When diffusion of interstitial Cr in zirconium (P6₃/mmc) is calculated with RPBE on r2SCAN geometries (remark: the same calculation in r2SCAN missed its lab check), the height of the highest saddle point above the substitutional configuration of the diffusing atom is 1.23 eV.